wurtzite GaN with 8.33% Zn and 8.33% Hf on the cation sublattice (ε = -2% (biaxial), (0001) film, Ga40Zn4Hf4N48 SQS supercell, collective wurtzite-to-wurtzite inversion via the layered-hexagonal geometry) was studied in DFT-r2SCAN (remark: not checked against measurements), where its switching barrier equals 543.9 meV per formula unit, its energy of the reversed state relative to the start, with the dopants left in place equals 2.5 meV per formula unit and its spontaneous polarization (half the charge switched along c) equals 136.0 μC/cm².
TiO2 in the rutile structure with Ti partially replaced by Y and P (1 and 1, respectively, in 16 formula units) (most stable of the configurations tested, unstressed P1 structure, axes as in ideal rutile with a ≤ b) was studied in r2SCAN+rVV10 (remark: not checked against measurements; the rutile cell can't hold a distortion that may lower it), where its lattice constant a equals 4.633 Å, its lattice constant b equals 4.654 Å, its lattice constant c equals 2.973 Å, its volume per formula unit equals 32.05 Å³ and its largest deviation of a cell angle from 90° equals 0.7 degrees.
Within DFT-r2SCAN, an O atom (bonded to 1 In, 2 Ga and 1 Zn; 3.23 Å from the defect) at an O vacancy with one H 2.3 Å away (charge +1; as H on metal; the missing O was bonded to 1 In, 1 Ga and 2 Zn; the metals nearest to the vacant site are Ga at 2.0 Å, Zn at 2.2 Å, Zn at 2.4 Å, In at 3.0 Å and Ga at 3.1 Å) in amorphous InGaZnO4 (remark: not checked against measurements; a learned potential made the glass; without the cell's charged background, about 0.2 eV higher per unit of positive charge; with the core hole its sign may differ) is found to have an initial-state O 1s binding-energy shift (relative to its element's mean in the defect-free film) of 0.39 eV and an initial-state O 1s binding-energy shift (relative to the same atom without the defect) of 0.07 eV.
An O atom (bonded to 4 In; 3.46 Å from the defect) at an O vacancy (charge 0; the missing O was bonded to 2 In and 2 Zn; nearest metals In at 1.7 Å, In at 2.0 Å, Zn at 2.1 Å, Zn at 2.5 Å and In at 3.6 Å) in amorphous ternary oxide containing indium and zinc in a mole ratio of 1 to 1 was studied in DFT-r2SCAN (remark: not checked against measurements; a learned potential made the glass; with the core hole its sign may differ), where its initial-state O 1s binding-energy shift (relative to its element's mean in the defect-free film) equals 0.05 eV and its initial-state O 1s binding-energy shift (relative to the same atom without the defect) equals -0.04 eV.
B on Si's site next to Ge on Si's site in beta-Si3N4 (P63/m) (in its lowest form at each charge) was studied in DD-r2SCAN (remark: not checked against measurements), where its transition level above valence band (0/-1) equals 1.43 eV, its pressure coefficient of the transition level's height above the valence band (0/-1) equals -3 meV/GPa and its pressure coefficient of the transition level's depth below the conduction band (0/-1) equals 17 meV/GPa.
A random distribution of interstitial fluorine in cubic scandium trialuminide (Pm-3m, No. 221) (N_defects/N_sites = 5.8/100) was studied in r2SCAN on PBEsol geometries (remark: the interstitials may not be on their most stable site), where its density of states at the Fermi level equals 0.32 states/(eV atom).
a cluster of 3 In atoms on a MoSe2 monolayer (lowest-energy 3D or upright configuration) was studied in r2SCAN+rVV10, where its shortest In-In distance within the cluster equals 2.96 Å, its shortest distance to a surface Se atom equals 3.09 Å, its net Bader charge on the cluster equals 0.57 e, its net Hirshfeld spin moment on the cluster equals 2.0 μB and its adhesion energy against the free cluster frozen in this shape (positive if bound) equals 1.08 eV.
Antimony-site boron in monoclinic BiSbTe3 (P2/m, No. 10) (atomically ordered alloy) was studied in r2SCAN+rVV10, where its Bader charge of the B atom (defect charge 0) equals 0.00 e.
The vacancy paired with chromium at a substitutional site in α-titanium (P6_3/mmc, No. 194) (at the energy minimum of the migration path) was studied in DFT-PBEsol (remark: a rival form or path lies close; this method missed its lab check), where its relaxation volume equals -13.5 Å³.
Within rev-vdW-DF2, a bilayer of GaSe-type GaInS2 (S-Ga-In-S from the bottom) on SnS2 in AbC CbbC stacking (sites lettered from the bottom, anions in capitals, strained to a common lattice) (remark: not checked against measurements) is found to have an energy relative to AbC AccA stacking of 74.96 meV per unit cell, an interlayer spacing between the facing atomic planes of 3.704 Å and an electrostatic potential step (vacuum above minus below) of -318.6 mV.
the aqueous oxidation of the Si-Ge bond of Si(GeH3)(SiH3)(OH)-GeH3 (a cluster model of SiGe) by H2O2 (3 further explicit waters, etchant at 1 mol/L, multistep oxidation) was studied in ωB97M-V/SMD//B3LYP-D4 (remark: this method missed its lab check; ωB97M-V's barriers for Ge and SiGe are far above those from measured etch rates), where its Gibbs energy barrier at 25 °C (largest rise from the reactants or any minimum reached first) equals 95.3 kJ/mol, its log10 of the Eyring rate per bond in s⁻¹ (25 °C, 1 mol/L of etchant) equals -3.9 and its log10 of the second-order Eyring rate constant per bond in L mol⁻¹ s⁻¹ (25 °C, dilute limit) equals -3.9.
Within r2SCAN + T-matrix and Boltzmann transport, tungsten at a substitutional site in cubic diamond (carbon) (q = -1, S = 1/2, n_def = 1 × 10²⁰ cm⁻³, no scattering by free electrons or holes) (remark: this method missed its lab check on dopants that give free carriers; leaves out scattering by the defect's spin or reorientation; rough, as its electronic state depends on the k-points; the force constants are rough) is found to have a mean phonon-defect scattering rate from the force-constant change alone (4 THz) of 0.95 ns⁻¹, a mean phonon-defect scattering rate from the force-constant change alone (6 THz) of 5.2 ns⁻¹, a mean phonon-defect scattering rate from the force-constant change alone (8 THz) of 19 ns⁻¹, a mean phonon-defect scattering rate from the force-constant change alone (12 THz) of 240 ns⁻¹, a mean phonon-defect scattering rate from the force-constant change alone (16 THz) of 220 ns⁻¹ and a mean phonon-defect scattering rate from the force-constant change alone (24 THz) of 120 ns⁻¹.
One impact of a neutral 25 eV Ar atom on hydroxylated monoclinic HfO2(-111), with 2.3 terminal OH and 2.3 bridging OH per nm², after 3.1 exchanges per nm² of OH for Cl (incident along the normal, on a line that passes 0.33 Å from Hf 1.4 Å below the top and 1.66 Å from O 0.9 Å below the top, slab at 0 K, depths below the host's highest atom, negative above it) was studied in r2SCAN molecular dynamics (remark: one trajectory, not a mean), where its depth of the projectile (at 1.2 fs) equals -3.02 Å, its depth of the projectile (at 7.1 fs) equals -2.37 Å, its depth of the projectile (at 13 fs) equals -1.72 Å, its depth of the projectile (at 18.9 fs) equals -1.07 Å, its depth of the projectile (at 24.9 fs) equals -0.46 Å and its depth of the projectile (at 30.1 fs) equals -0.12 Å.
A magnesium monovacancy in B1 magnesium oxide (M_tot = 3 μ_B at q = +1, M_tot = 2 μ_B at q = 0) was studied in HISS (remark: such values missed their lab check), where its relaxation energy (charge +1, from the geometry of charge 0) equals 1.22 eV, its Huang Rhys factor (charge +1, from the geometry of charge 0) equals 19, its effective phonon energy (charge +1, along the +1/0 configuration coordinate) equals 56 meV, its relaxation energy (charge 0, from the geometry of charge +1) equals 1.41 eV, its Huang Rhys factor (charge 0, from the geometry of charge +1) equals 21 and its effective phonon energy (charge 0, along the +1/0 configuration coordinate) equals 62 meV.
A Cl atom (bonded to Ga of the surface) of reacted AlCl3 (split into AlCl2 (on Ga and O) and Cl (on Ga)) on bare (010)-oriented β-Ga2O3 surface (adsorbate coverage of 0.73 per nm²) was studied in r2SCAN+rVV10 (remark: the surface is metastable, as it has a lower form; other products may be lower), where its bond length Cl-Ga (to the surface) equals 2.14 Å and its height above the adsorbate-free surface's top heavy atom equals 1.9 Å.
Within r2SCAN ΔSCF on r2SCAN+rVV10 geometries, a surface O atom (bonded to 3 Zr, and to Zn of the adsorbate; 0.6 Å below the adsorbate-free surface's top heavy atom) beside intact adsorbed ZnEt2 on bare monoclinic ZrO2(-111) (coverage 0.75 per nm²) (remark: its lab check passed, but had no case like this) is found to have a core-level O 1s binding energy (from the vacuum level of the adsorbate-free surface, calibrated to one measured line) of 534.88 eV, a core-level O 1s binding-energy shift (relative to the substrate's own line) of -0.27 eV, an initial-state part of the O 1s shift (relative to the substrate's own line) of -0.23 eV and a final-state (screening) part of the O 1s shift (relative to the substrate's own line) of -0.04 eV.